First-principles data

* O-doped InAlP2 (P4̅m2), 6.25% O_P, 1.4×10²¹ cm⁻³, ordered alloy, neutral dopants in a periodic supercell, undoped r2SCAN lattice parameters, without SOC: r²SCAN (remark: not checked against measurements) share of the conduction band edge on O 0.6 %, spin splitting of the conduction band edge (minority minus majority) 0.031 eV